Calculated properties

- rhombohedral LaIn3Cu4O8 (space group R-3m, No. 166): TM (remark: doubtful: it includes the strain energy of another functional's geometry) enthalpy of mixing ΔH_mix from the R-3m end members LaCuO2 and InCuO2 49.11 meV/atom
- La3InCu4O8 (space group R-3m): HSE (remark: doubtful: it includes the strain energy of another functional's geometry) enthalpy of mixing ΔH_mix from the R-3m end members LaCuO2 and InCuO2 50.91 meV/atom